Computed values

crystal & symmetry & functional & remark & result \\
\hline
F6 Li2 V1 & P4$_{2}$/mnm & r2SCAN+U & without scattering by spins & lattice thermal conductivity along a at 300 K by the Boltzmann equation in r2SCAN+U 2.95 W/(m K); lattice thermal conductivity along b at 300 K by the Boltzmann equation in r2SCAN+U 2.95 W/(m K); lattice thermal conductivity along c at 300 K by the Boltzmann equation in r2SCAN+U 2.41 W/(m K); lattice thermal conductivity in its best direction at 300 K by the Boltzmann equation in r2SCAN+U 2.95 W/(m K); mean lattice thermal conductivity with one isotope of each element at 300 K by the Boltzmann equation in r2SCAN+U 2.77 W/(m K) \\
alpha-Na$_{2}$Ti$_{3}$Cl$_{8}$ & - & r2SCAN+U & without scattering by spins & lattice thermal conductivity along a at 300 K by the Boltzmann equation in r2SCAN+U 1.86 W/(m K); lattice thermal conductivity along b at 300 K by the Boltzmann equation in r2SCAN+U 1.95 W/(m K); lattice thermal conductivity along c at 300 K by the Boltzmann equation in r2SCAN+U 1.48 W/(m K); lattice thermal conductivity in its best direction at 300 K by the Boltzmann equation in r2SCAN+U 1.95 W/(m K); mean lattice thermal conductivity with one isotope of each element at 300 K by the Boltzmann equation in r2SCAN+U 1.72 W/(m K) \\
Ba2 Co1 O9 Se3 & P$\bar{1}$ & r2SCAN+U & without scattering by spins & lattice thermal conductivity along a at 300 K by the Boltzmann equation in r2SCAN+U 1.04 W/(m K); lattice thermal conductivity along b at 300 K by the Boltzmann equation in r2SCAN+U 0.88 W/(m K); lattice thermal conductivity along c at 300 K by the Boltzmann equation in r2SCAN+U 1.19 W/(m K); lattice thermal conductivity in its best direction at 300 K by the Boltzmann equation in r2SCAN+U 1.26 W/(m K); mean lattice thermal conductivity with one isotope of each element at 300 K by the Boltzmann equation in r2SCAN+U 1.06 W/(m K) \\
Li5Ti2V3O10 & P-1 & r2SCAN+U & without scattering by spins & lattice thermal conductivity along a at 300 K by the Boltzmann equation in r2SCAN+U 5.37 W/(m K); lattice thermal conductivity along b at 300 K by the Boltzmann equation in r2SCAN+U 6.45 W/(m K); lattice thermal conductivity along c at 300 K by the Boltzmann equation in r2SCAN+U 6.13 W/(m K); lattice thermal conductivity in its best direction at 300 K by the Boltzmann equation in r2SCAN+U 6.58 W/(m K); mean lattice thermal conductivity with one isotope of each element at 300 K by the Boltzmann equation in r2SCAN+U 5.80 W/(m K) \\
Cs1 F6 Mg1 V1 & Imma & r2SCAN+U & without scattering by spins & lattice thermal conductivity along a at 300 K by the Boltzmann equation in r2SCAN+U 1.89 W/(m K); lattice thermal conductivity along b at 300 K by the Boltzmann equation in r2SCAN+U 1.62 W/(m K); lattice thermal conductivity along c at 300 K by the Boltzmann equation in r2SCAN+U 1.45 W/(m K); lattice thermal conductivity in its best direction at 300 K by the Boltzmann equation in r2SCAN+U 1.89 W/(m K); mean lattice thermal conductivity with one isotope of each element at 300 K by the Boltzmann equation in r2SCAN+U 1.66 W/(m K) \\
Ba4Ag2O7 & P21/c & r2SCAN+U & - & lattice thermal conductivity along a at 300 K by the Boltzmann equation in r2SCAN+U 1.98 W/(m K); lattice thermal conductivity along b at 300 K by the Boltzmann equation in r2SCAN+U 1.51 W/(m K); lattice thermal conductivity along c at 300 K by the Boltzmann equation in r2SCAN+U 1.55 W/(m K); lattice thermal conductivity in its best direction at 300 K by the Boltzmann equation in r2SCAN+U 2.05 W/(m K); free path beyond which half of the heat is carried at 300 K by the Boltzmann equation in r2SCAN+U 22.5 nm; mean lattice thermal conductivity with one isotope of each element at 300 K by the Boltzmann equation in r2SCAN+U 1.71 W/(m K) \\
MnSnF6 & R-3 & r2SCAN+U & without scattering by spins & lattice thermal conductivity along a at 300 K by the Boltzmann equation in r2SCAN+U 3.18 W/(m K); lattice thermal conductivity along b at 300 K by the Boltzmann equation in r2SCAN+U 3.18 W/(m K); lattice thermal conductivity along c at 300 K by the Boltzmann equation in r2SCAN+U 4.49 W/(m K); lattice thermal conductivity in its best direction at 300 K by the Boltzmann equation in r2SCAN+U 4.49 W/(m K); mean lattice thermal conductivity with one isotope of each element at 300 K by the Boltzmann equation in r2SCAN+U 3.63 W/(m K) \\
popovite (Cu$_{5}$O$_{2}$(AsO$_{4}$)$_{2}$) & - & r2SCAN+U & without scattering by spins & lattice thermal conductivity along a at 300 K by the Boltzmann equation in r2SCAN+U 3.69 W/(m K); lattice thermal conductivity along b at 300 K by the Boltzmann equation in r2SCAN+U 2.66 W/(m K); lattice thermal conductivity along c at 300 K by the Boltzmann equation in r2SCAN+U 2.47 W/(m K); lattice thermal conductivity in its best direction at 300 K by the Boltzmann equation in r2SCAN+U 4.23 W/(m K); mean lattice thermal conductivity with one isotope of each element at 300 K by the Boltzmann equation in r2SCAN+U 2.82 W/(m K) \\
La2NiZrO6 & P21/c & r2SCAN+U & without scattering by spins & lattice thermal conductivity along a at 300 K by the Boltzmann equation in r2SCAN+U 3.96 W/(m K); lattice thermal conductivity along b at 300 K by the Boltzmann equation in r2SCAN+U 3.14 W/(m K); lattice thermal conductivity along c at 300 K by the Boltzmann equation in r2SCAN+U 3.74 W/(m K); lattice thermal conductivity in its best direction at 300 K by the Boltzmann equation in r2SCAN+U 3.99 W/(m K); mean lattice thermal conductivity with one isotope of each element at 300 K by the Boltzmann equation in r2SCAN+U 3.62 W/(m K) \\
Ni2 O8 Te3 & C2/c & r2SCAN+U & without scattering by spins & lattice thermal conductivity along a at 300 K by the Boltzmann equation in r2SCAN+U 3.58 W/(m K); lattice thermal conductivity along b at 300 K by the Boltzmann equation in r2SCAN+U 3.45 W/(m K); lattice thermal conductivity along c at 300 K by the Boltzmann equation in r2SCAN+U 4.14 W/(m K); lattice thermal conductivity in its best direction at 300 K by the Boltzmann equation in r2SCAN+U 4.27 W/(m K); mean lattice thermal conductivity with one isotope of each element at 300 K by the Boltzmann equation in r2SCAN+U 3.71 W/(m K) \\
Cu1 Mg30 Mn1 O32 & P4/mmm & r2SCAN+U & without scattering by spins & lattice thermal conductivity along a at 300 K by the Boltzmann equation in r2SCAN+U 24.83 W/(m K); lattice thermal conductivity along b at 300 K by the Boltzmann equation in r2SCAN+U 24.83 W/(m K); lattice thermal conductivity along c at 300 K by the Boltzmann equation in r2SCAN+U 27.81 W/(m K); lattice thermal conductivity in its best direction at 300 K by the Boltzmann equation in r2SCAN+U 27.81 W/(m K); mean lattice thermal conductivity with one isotope of each element at 300 K by the Boltzmann equation in r2SCAN+U 26.79 W/(m K) \\
Ca1 O3 & Aea2 & r2SCAN+U+rVV10 & - & lattice thermal conductivity along a at 300 K by the Boltzmann equation in r2SCAN+U 3.31 W/(m K); lattice thermal conductivity along b at 300 K by the Boltzmann equation in r2SCAN+U 3.26 W/(m K); lattice thermal conductivity along c at 300 K by the Boltzmann equation in r2SCAN+U 2.80 W/(m K); share of the heat-carrying phonons' scattering that is by four-phonon collisions at 300 K by the Boltzmann equation in r2SCAN+U 36.6 %; free path beyond which half of the heat is carried at 300 K by the Boltzmann equation in r2SCAN+U 7.3 nm; mean lattice thermal conductivity with one isotope of each element at 300 K by the Boltzmann equation in r2SCAN+U 3.13 W/(m K) \\